Calculated properties

- O dangling bond (backed by one Si) near the interface of SiO₂ on Si₀.₇₅Ge₀.₂₅(110) strained to Si, 5.7 Å into the amorphous SiO2 from interface 1, total charge 0, reaction: O-H → bare O + H on a nearby anion: r2SCAN + harmonic transition-state theory (remark: one path at one site in one model; only H's modes are counted; no tunnelling; not checked against measurements) forward H/D kinetic isotope effect at 125 °C 3.0, forward H/D kinetic isotope effect at 400 °C 2.2
- O vacancy near the o-Hf₀.₅Zr₀.₅O₂(100)/a-Al₂O₃ interface, 0.1 Å into the orthorhombic Hf0.5Zr0.5O2 from interface 2, at a site bonded to 1 Al + 1 Hf + 1 Zr: HSE06 (remark: one site in one model) total spin moment in charge state +2 0.00 μ_B, d_min(Al-Hf) across the vacancy, q = +2 3.53 Å
- B1 magnesium oxide, phosphorus interstitial, -1 charge state, 1 × 10²⁰ defects per cm³, at 300 K within the relaxation time approximation, excluding scattering by free carriers: HSE06 (partly with r2SCAN force constants) + T-matrix and Boltzmann transport (remark: the same calculation in r2SCAN missed its lab check on dopants that give free carriers; the defect's scattering is probably a little low) frequency below which phonons carry 50% of the heat 5.7 THz, phonon mean free path Λ corresponding to a normalized cumulative thermal conductivity of 50% 25 nm
- bond scission step AlH(CH₃)₂* → Al(CH₃)₂* + H* on the Al/Ni-terminated (110) facet of NiAl at an initial coverage of 7.5 Cl* per nm², simulation cell of 0.94 nm² in the surface plane: harmonic transition-state theory on rev-vdW-DF2 (remark: this method missed its lab check on clean surfaces' barriers; the layer rearranges into a higher form than its reference, and a lower one may exist; the saddle has no imaginary mode on a rigid slab; the saddle is mainly another motion than the bond's breaking) log₁₀ of the forward rate constant kf (s⁻¹) at 200 °C 11.6, log₁₀ of the forward rate constant kf (s⁻¹) at 300 °C 11.8, log₁₀ of the forward rate constant kf (s⁻¹) at 400 °C 11.9, 300 °C reverse rate constant per site at unit coverages, log10(k/s⁻¹) 9.5
- one Y atom on suspended single-layer 1H-MoSe₂ with two adjacent Se2 double vacancies, each an empty column, at the site of strongest binding: r2SCAN+rVV10 atom-to-midplane distance of the sheet 2.39 Å, net Bader charge of Y 1.73 e, Hirshfeld-partitioned spin magnetization on Y 0.01 μ_B, total magnetic moment 1 μ_B, shortest Y-Se distance 2.71 Å, shortest Y-Mo distance 2.90 Å
- NbAl₃ (niobium trialuminide) [I4/mmm, no. 139], D0₂₂, [001] uniaxial compression, all other stress components zero: r²SCAN (V − V0)/V0 at 0.8% strain in compression -0.6 %, (V − V0)/V0 at 2% strain in compression -1.4 %, (V − V0)/V0 at 4% strain in compression -2.7 %, (V − V0)/V0 at 6% strain in compression -3.9 %, (V − V0)/V0 at 8% strain in compression -5.0 %, (V − V0)/V0 at 10% strain in compression -5.9 %
- hydroxyl-covered monoclinic HfO₂(001) with a bridging OH density of 7.6 × 10¹⁴ cm⁻², surface Hf atom (bonded to 6 O, and to N of the adsorbate; 1.1 Å below the adsorbate-free surface's top heavy atom) beside intact adsorbed aniline, coverage = 0.95/nm2: PBEsol ΔSCF on r2SCAN+rVV10 geometries (remark: its lab check passed, but had no case like this; less sure for a transition metal in a compound) XPS chemical shift of Hf 4f7/2 from the substrate component -0.12 eV
- α-cristobalite SiO₂(101) surface with 4.9 single silanol groups per nm², band of the O-H stretch of hydrogen-bonded OH bonded to Si (one mode per cell) at the reacting site before the step O-Hf(OMe)3* → O-HfH(OMe)2* + H2C=O (earlier: Hf(OMe)4 monomer binds at O-H and loses OMe as MeOH), lateral cell size 1.6 nm²: rev-vdW-DF2 (remark: such values missed their lab check in r2SCAN+rVV10) ω_harm 3260 cm^-1
- hydroxyl-covered monoclinic ZrO₂(-111) with a bridging OH density of 4.5 × 10¹⁴ cm⁻², O atom (bonded to Mo; accepting an H bond from O) of intact adsorbed MoOCl4, coverage = 0.75/nm2: PBEsol ΔSCF on r2SCAN+rVV10 geometries (remark: its lab check passed, but had no case like this; a bond of the surface opens) binding energy Eb of the oxygen 1s level with respect to the vacuum level of the surface without adsorbates (calibrated to one measured line) 536.24 eV, XPS chemical shift of O 1s from the substrate component 1.42 eV
- a-InGaO (In:Ga = 1:5), O atom (bonded to 3 Ga; 3.46 Å from the defect) at an O vacancy (charge +2; the missing O was bonded to 3 Ga; nearest metals Ga at 1.7 Å, Ga at 2.1 Å, Ga at 2.2 Å, Ga at 2.5 Å and Ga at 3.3 Å): LAK on r2SCAN geometries (remark: such values missed their lab check; a learned potential made the glass) ¹⁷O quadrupolar coupling constant C_Q 5.89 MHz
- H-decorated V_O near the interface between the (100) face of orthorhombic Hf₀.₅Zr₀.₅O₂ and amorphous SiO₂, a-SiO₂ side of interface 1, d = 5.7 Å: TASK (remark: one site in one model; the same calculation in HSE06 missed its lab check) ε(+1/0) above the valence band of orthorhombic-phase Hf₀.₅Zr₀.₅O₂ 3.94 eV, ε(0/-1) above the valence band of orthorhombic-phase Hf₀.₅Zr₀.₅O₂ 5.03 eV
- amorphous La2Si2O7, reaction La-O + HCl → La-Cl + H-O of one molecule with one La-O bond, at one 2.51 Å bond picked as typical, with the attacked La bonded to 7 O, and the leaving O to 1 Si and 2 La at angles of 97° and 136° to the bond: r2SCAN+rVV10 (remark: a learned potential made the glass; other bonds change too; the molecule falls apart with no barrier; the attacked bond doesn't fully break; includes a lasting rearrangement of the glass) change in zero-point energy on reaction (from the free molecule and the empty glass) 0.15 eV